Calculated properties

compound  case  method  remark  result
tailed-C7 adsorbed on Mo(321)  tailed-C7: a ring of six bare carbon atoms with a seventh on it  RPBE//rev-vdW-DF2  the same calculation in rev-vdW-DF2 missed its lab check  E_f (vs. CH₄(g), H₂(g)) 11.23 eV
oxygen interstitial defect in a-Ga-Zn-O, Ga/Zn = 1/2  incorporated as peroxide when the defect charge is 0, one O forming bonds of 1.92 and 2.08 Å to Zn, the other of 1.88 Å to Ga and 2.03 Å to Zn, Fermi level at the CB minimum, chemical potential set by ½O₂  r²SCAN  a learned potential made the glass; not checked against measurements, and a related check on crystals missed; a single hole may be bound too weakly; one site in one model  charged-state formation energy (q = -1) -0.42 eV